Calculated properties

With DFT-HSE06, we obtain for ordered AlAs0.25P0.75 (P-43m, cubic) a calculated band-gap energy of 2.0 eV.

Calculations on NaFeO2 (sodium ferrite) (C2/m, monoclinic) with BLYP yield a calculated gap between the highest occupied and lowest unoccupied levels of 0.000 eV.

With revPBE, we obtain for the (100) surface of YFe2Si2 (I4/mmm) (3.9 Å film) (remark: doubtful: it includes the strain energy of another functional's geometry) a specific surface energy of 2.1 J/m².

With MS2, we obtain for the wurtzite boron nitride(10-10) surface (13.2 Å slab) an ionization energy of 6.6 eV.

Calculations on the (001) surface of B20 NiSi (P213) (4.5 Å film) with DFT-r2SCAN yield a mean nearest-neighbour distance of 2.271 Å, a distance between the top and bottom atomic planes of the slab of 2.818 Å and a minimum interatomic distance of 2.254 Å.

Calculations on Hf2CN (R-3m) with DFT-r2SCAN yield a unit-cell edge length a of 3.234 Å and a c-axis lattice parameter of 15.87 Å.

Calculations on the GeC5Si2(010) surface (Cm, monoclinic) (7.5 Å slab) with DFT (LDA) (remark: doubtful: it includes the strain energy of another functional's geometry) yield a specific surface energy of 2.6 J/m².

With DFT-HSE06, we obtain for neutral tellurium on the scandium site (Te_Sc) in Sc2Ge2Te5 (P-3m1, trigonal) (36-atom simulation cell) a calculated gap between the highest occupied and lowest unoccupied levels of 0.000 eV, a net magnetic moment of the simulation cell (spin only) of 1 Bohr magnetons and a max. atomic spin moment ms of 0.241 Bohr magnetons.